Formula; Space group; Theory; Effective mass of electrons along the crystallographic b axis [m_0]; Electron effective mass along the c axis [m_0]; Electron effective mass m* parallel to the reciprocal axis a* [m_0]
CaGdAgS3; C2/m; r2SCAN; 0.34; 0.37; 1.3